| Crystal | Method | Remark | Result |
|---|---|---|---|
| magnesium adatom on palladium (111) | transition-state theory on PBEsol | the same calculation in r2SCAN+rVV10 missed its lab check on barriers; only a scale, as the barrier is under 3 kT | rate per path of hopping in the easiest direction (100 °C) 2e+11 s⁻¹; rate per path of hopping in the easiest direction (250 °C) 4.4e+11 s⁻¹; rate per path of hopping in the easiest direction (400 °C) 6.7e+11 s⁻¹ |
| isolated Ta atom adsorbed on the basal plane of single-layer 1T-ZrS₂ | transition-state theory on HSE06//r²SCAN+rVV10 with r²SCAN+rVV10's prefactor | the same calculation in r2SCAN+rVV10 missed its lab check on barriers; the program warned about an electronic state; may depend on the cell and k-mesh | rate per path of hopping in the easiest direction (25 °C) 1.4e-09 s⁻¹; rate per path of hopping in the easiest direction (100 °C) 2.9e-05 s⁻¹; rate per path of hopping in the easiest direction (250 °C) 2.4 s⁻¹; rate per path of hopping in the easiest direction (400 °C) 1300 s⁻¹ |
| single W adatom on Ru(0001) with Zn in a quarter of its top layer | transition-state theory on r²SCAN+rVV10 with PBEsol's prefactor | not checked against measurements; the slab's magnetism may be an artefact; the added element's arrangement is assumed | rate per path of hopping in the easiest direction (25 °C) 1.1e-18 s⁻¹; rate per path of hopping in the easiest direction (100 °C) 1.4e-12 s⁻¹; rate per path of hopping in the easiest direction (250 °C) 1.3e-05 s⁻¹; rate per path of hopping in the easiest direction (400 °C) 0.095 s⁻¹ |
| a single Ta adatom on Mo(110) under 3% of biaxial tension | transition-state theory on r²SCAN+rVV10 | not checked against measurements | rate per path of hopping in the easiest direction (25 °C) 240 s⁻¹; rate per path of hopping in the easiest direction (100 °C) 22000 s⁻¹; rate per path of hopping in the easiest direction (250 °C) 3.8e+06 s⁻¹; rate per path of hopping in the easiest direction (400 °C) 6.5e+07 s⁻¹ |
| a single Pb adatom on Al(100) | transition-state theory on r²SCAN+rVV10 | this method missed its lab check on barriers | rate per path of hopping in the easiest direction (25 °C) 940 s⁻¹; rate per path of hopping in the easiest direction (100 °C) 66000 s⁻¹; rate per path of hopping in the easiest direction (250 °C) 8.3e+06 s⁻¹; rate per path of hopping in the easiest direction (400 °C) 1.2e+08 s⁻¹ |
| a single Al adatom on Rh(111) under 1.5% of biaxial compression | transition-state theory on RPBE with PBEsol's prefactor | not checked against measurements; only a scale, as the barrier is under 3 kT | rate per path of hopping in the easiest direction (400 °C) 2.1e+11 s⁻¹ |
| a single W adatom on V(110) | transition-state theory on r²SCAN+rVV10 with PBEsol's prefactor | this method missed its lab check on barriers; the slab's magnetism may be an artefact | rate per path of hopping in the easiest direction (25 °C) 280000 s⁻¹; rate per path of hopping in the easiest direction (100 °C) 6.4e+06 s⁻¹; rate per path of hopping in the easiest direction (250 °C) 2.3e+08 s⁻¹; rate per path of hopping in the easiest direction (400 °C) 1.6e+09 s⁻¹ |
| tungsten adatom on hafnium (0001) | transition-state theory on RPBE with PBEsol's prefactor | the same calculation in r2SCAN+rVV10 missed its lab check on barriers; the program warned about an electronic state; functionals disagree on its spin; the slab's magnetism may be an artefact | rate per path of hopping in the easiest direction (25 °C) 1.4e+10 s⁻¹; rate per path of hopping in the easiest direction (100 °C) 3.7e+10 s⁻¹ |
| adsorbed W monomer on Ti(0001) stretched biaxially by 1.5% | transition-state theory on PBEsol | not checked against measurements; functionals disagree on its spin; the prefactor is assumed, and may be tenfold off | rate per path of hopping in the easiest direction (25 °C) 1.1e+10 s⁻¹; rate per path of hopping in the easiest direction (100 °C) 4.9e+10 s⁻¹; rate per path of hopping in the easiest direction (250 °C) 2.9e+11 s⁻¹ |
| individual molybdenum atom adsorbed on the (111) surface of platinum under an equibiaxial compressive strain of 3% | transition-state theory on RPBE with r²SCAN+rVV10's prefactor | not checked against measurements; functionals disagree on its spin; only a scale, as the barrier is under 3 kT | rate per path of hopping in the easiest direction (250 °C) 1.3e+11 s⁻¹; rate per path of hopping in the easiest direction (400 °C) 2.5e+11 s⁻¹ |
| isolated In adatom on the bare NiAl(110) surface | transition-state theory on RPBE with r²SCAN+rVV10's prefactor | the same calculation in r2SCAN+rVV10 missed its lab check on barriers; only a scale, as the barrier is under 3 kT | rate per path of hopping in the easiest direction (25 °C) 1e+12 s⁻¹; rate per path of hopping in the easiest direction (100 °C) 1.1e+12 s⁻¹; rate per path of hopping in the easiest direction (250 °C) 1.2e+12 s⁻¹; rate per path of hopping in the easiest direction (400 °C) 1.3e+12 s⁻¹ |
| individual gold atom adsorbed on the (110) surface of tungsten under an equibiaxial compressive strain of 1.5% | transition-state theory on PBEsol with r²SCAN+rVV10's prefactor | not checked against measurements | rate per path of hopping in the easiest direction (25 °C) 4e+07 s⁻¹; rate per path of hopping in the easiest direction (100 °C) 2.9e+08 s⁻¹; rate per path of hopping in the easiest direction (250 °C) 2.8e+09 s⁻¹; rate per path of hopping in the easiest direction (400 °C) 1e+10 s⁻¹ |